optB88-vdW//rev-vdW-DF2 predicts that SiHI2* dissociation to SiHI* and I* on Mo/Si-terminated t-MoSi2(110) (remark: not checked against measurements) has a reaction energy at infinite separation of the adsorbed species of 0.12 eV.

optB88-vdW//rev-vdW-DF2 predicts that the reaction CH3CH* → CH3* + CH* on Ni/Si-terminated NiSi(010) (axes b < a < c) (remark: not checked against measurements) has a reaction energy at infinite separation of the adsorbed species of -0.11 eV.